DFT results

vdW-DF3-opt2 predicts that hexagonal La2Pd2SiAs (space group P-6m2) has a N(E) within ~0.2 eV of EF of 0.543 states/eV per atom. WC predicts that rhombohedral MgHf2C (space group R3m) (remark: doubtful: it includes the strain energy of another functional's geometry) has a relative energy E_rel (reference: P63/mmc structure) of 4.94 meV/atom. PBEsol gives hexagonal GaSn (space group P-6m2) (remark: doubtful) an avg. Fermi velocity vF of 12.82 10⁵ m/s. PBEsol predicts that BaPtF6 (space group R-3m) (remark: without LO-TO splitting) has a top zone-centre optical mode of 595 1/cm. optB88-vdW predicts that trigonal WSi2C3 (space group P3m1) has a mean atomic volume of 11.4 Å^3/atom. r²SCAN gives orthorhombic Nb3Ru6MnFe2 (space group Immm) a spin polarization near the Fermi level of 30.55 %, a maximum phonon frequency at Γ (simulation cell) of 258.3 1/cm, a largest atomic spin magnetic moment of 3.950 Bohr magnetons and a ΔE_mix vs. Fm-3m NbRu2Fe and Fm-3m NbRu2Mn of -1.997 meV/atom. HSE06 gives rhombohedral In2Al2P3Sb (space group R3m) a calculated smallest direct gap of 1.177 eV. PBEsol predicts that monoclinic Mg4BiAsN6 (space group Cm) (remark: doubtful) has a directional harmonic mean hole mass ⟨1/mh*⟩⁻¹ of 1.425 m_e. WC predicts that LaYIr4 (space group F-43m) (remark: doubtful: the average over energy may be far from the value at the Fermi level itself, and can even change the other way) has a N(E) within ~0.2 eV of EF of 0.643 states/eV per atom. r²SCAN gives trigonal InAl3N3As (space group P3m1) a N(E) within ~0.2 eV of EF of 0.103 states/eV per atom. r²SCAN predicts that tetragonal Cu5ZnSe (space group P4/mmm) has a mean atomic volume of 13.6 Å^3/atom. PET-OMat-S (machine-learned potential) gives rhombohedral CdBiSbTe (space group R3m) an E_f of -0.11 eV/atom. optB88-vdW predicts that tetragonal SrMg2Bi2 (space group I4/mmm) (remark: without LO-TO splitting) has a top zone-centre optical mode of 242 1/cm. PBEsol+DMFT gives tetragonal Sc2MnAuC (space group P4/mmm) (external pressure of 4 GPa) (remark: not the ground state) a largest paramagnetic-state d-shell local moment at long times of 2.527 Bohr magnetons and a maximum short-time (τ = 0) d-shell moment of 2.956 Bohr magnetons. LDA predicts that ZrGe2O6 (space group P-31m) has a lowest optical-branch frequency at the BZ center (negative for an imaginary mode) of 179.4 1/cm. r²SCAN gives tetragonal Sc3Ru2Pt (space group P4/mmm) a N(E) within ~0.2 eV of EF of 0.396 states/eV per atom, a ħω_p,c of 4.990 eV, a direction-averaged ρλ of 14.06 10⁻¹⁶ Ω m², a resistivity–mean free path product in the basal plane of 13.75 10⁻¹⁶ Ω m² and a (ρλ)_c of 14.74 10⁻¹⁶ Ω m².